DFT results

In3AlPAs3 [Cm]; DFT-LDA (remark: doubtful: it includes the strain energy of another functional's geometry); formation energy per atom -0.26 eV/atom
Al3B2As5 [R3m]; TASK; theoretical energy gap 1.08 eV
Na2ThBrCl5 [No. 8]; rVV10 (remark: doubtful); m_h* (harmonic average over directions) 2.050 m₀
La3AlO [No. 221]; DFT (PBEsol); direction-averaged Drude plasma frequency 4.070 eV; direction-averaged ρλ 16.77 10⁻¹⁶ Ω m²
Ti4SbN2S [No. 187], at the lattice parameters of Ti4AsN2S; SCAN; density of states within about 0.2 eV of the Fermi energy 0.348 states/eV per atom
Ba2BO3Br [No. 150]; DFT (r2SCAN); V/N 25.0 A^3/atom
LaSbS2F2 [Pmn21], +1.5% biaxial strain in the (001) plane; DFT (PBEsol); V/N 18.8 A^3/atom
ilmenite-type CaSnO3, biaxially strained by +2% in the (0001) plane, cell otherwise fixed; DFT (PBEsol); lowest zone-center optical phonon frequency (negative if imaginary) 146.5 cm^-1; orientationally averaged electronic relative permittivity ε_r,∞ 4.000; n_∞ (orientational average) 2.000; signed birefringence (n_ε − n_ω) -0.119